Computed values

r²SCANh predicts that AgZn$_{7}$Al$_{7}$GeP$_{8}$S$_{8}$ (space group R3m) has a cell volume per atom of 20 Å³ per atom.
r²SCAN+rVV10 predicts that Ge$_{4}$Re$_{3}$Te$_{3}$ (space group Im$\bar{3}$m) has a cell volume per atom of 19 Å³ per atom.
r2SCAN predicts that the (10$\bar{1}$4) Ca$_{3}$MoO$_{6}$ surface (space group R3) (remark: may be polar) has a γ$_{surf}$ of 1.1 J/m².
r2SCAN gives LiTiVO$_{4}$ (space group Imma) a cell volume per atom of 10 Å³ per atom.
HSE06 gives In$_{2}$Se$_{5}$ (space group P2$_{1}$2$_{1}$2$_{1}$) a calculated band gap of 1.9 eV.
When LiFeO2 (tetragonal, I41/amd) is measured, the ordered moment is 4.5 μB (for Fe, 77 K). HSE06 predicts that LiFeO2 (space group Pnma) has a largest site-resolved magnetic moment of 3.99 μ_B, a magnetic polarization J of 0.00 T and an energy by which FM order is favored over the best competing order of -116 meV per magnetic atom.
r2SCAN predicts that the (11$\bar{2}$1) Ta$_{3}$BeB$_{5}$ surface (space group P$\bar{6}$2m) has a γ$_{surf}$ of 2.2 J/m².
r²SCAN+rVV10 gives RbZr$_{4}$Cl$_{5}$ (space group P2$_{1}$/m) a G of 9 GPa and an E-modulus of 23 GPa.
r2SCAN gives ScNi$_{3}$ (space group P$\bar{4}$m2) a largest site-resolved magnetic moment of 0.57 μ_B, a magnetic polarization J of 0.15 T, an absolute value of the spin polarization at E$_{F}$ of 42 % and an energy by which FM order is favored over the best competing order of 9 meV per magnetic atom.
r2SCAN gives the (100) surface of Pt5Si3 (space group Pbam) a work function of 4.9 eV.
HSE06 gives RbSrSb (space group P4/nmm) a calculated band gap of 1.9 eV.
r2SCAN gives Sc$_{6}$Nb$_{3}$C$_{8}$ (space group P$\bar{3}$1m) a G of 136 GPa and an E-modulus of 327 GPa.